Compound	Case	Theory	Result
polar orthorhombic (Pca21) HfO2 with uncompensated vacancies on 3.12% of the O sites	(001) film at +2% biaxial strain, Hf32O62 cell	r2SCAN+rVV10	mean Born effective charge of Hf 5.13 e; mean Born effective charge of O -2.65 e
polar Pca2₁ orthorhombic Hf0.5Zr0.5O2	(111) layer biaxially strained by +1%, one Hf16Zr16O64 quasirandom cell, no configurational averaging	r2SCAN+rVV10	mean Born effective charge of Hf 5.25 e; mean Born effective charge of Zr 5.33 e; mean Born effective charge of O -2.64 e
wurtzite Al0.67Sc0.33N with Zn on 2.08% of the cation sites and Hf on 2.08% of the cation sites	stress-free, one quasi-random Al30Sc16HfZnN48 cell	r2SCAN+rVV10	mean Born effective charge of Hf (perpendicular to c) 3.65 e; mean Born effective charge of Hf (along c) 4.48 e; mean Born effective charge of N (perpendicular to c) -2.77 e; mean Born effective charge of N (along c) -2.95 e
monoclinic (P21/c) HfO2	clamped to the polar phase's (011) plane at -3% biaxial strain, in its own lowest orientation	r2SCAN+rVV10	mean Born effective charge of Hf 5.16 e; mean Born effective charge of O -2.58 e